DFT results

## YMgPd4Sn2 [R-3m]
r2SCAN meta-GGA results
B0: 114 GPa

## Ba2AgIn [P4/mmm]
r2SCAN meta-GGA results
Ba 5p orbital occupancy per atom: 6.0
occupied Ba 5p band center relative to the Fermi level: -14.14 eV
Ag 4d orbital occupancy per atom: 9.9
occupied Ag 4d band center relative to the Fermi level: -4.59 eV
In 5s orbital occupancy per atom: 1.7
occupied In 5s band center relative to the Fermi level: -5.00 eV